| crystal | functional | remark | thermochemical threshold energy at 0 K [eV] |
|---|---|---|---|
| SiH₂Br⁺ formation from gas-phase SiH₂ClBr (e⁻ + SiH₂ClBr → SiH₂Br⁺ + Cl + 2e⁻) | CCSD(T)//ωB97X-D3(BJ) | not checked against measurements | 12.42 |
| electron-induced gas-phase heterolytic cleavage of SiF₃(O₂CH) to SiF₃⁻ and O₂CH⁺ with rearrangement of the cation | B2GP-PLYP-D3(BJ)//ωB97X-D3(BJ) | not checked against measurements | 10.58 |